DFT results

When CsRbV2Br8 [R-3] is calculated with r2SCAN+U+rVV10, the me* is 17.00 m_e.
When Sr6CdSn(BO3)6 [R-3] is calculated with r²SCAN, the me* is 0.60 m_e.
When BeHI [Cmc2₁] is calculated with r2SCAN+rVV10, the me* is 0.52 m_e.
We ran r²SCAN on strontium bismuth titanium oxide (SrBi₂TiO₆) [R3] and found that its me* is 2.40 m_e.